DFT results

compound	symmetry	functional	elastic constant C44 [GPa]	Poisson's ratio (Hill average)	longitudinal speed of sound in a polycrystal [km/s]	transverse speed of sound in a polycrystal [km/s]	elastic Debye temperature [K]
Cd2In2O5	R3m	PBEsol	22.61	0.405	4.975	1.987	274.2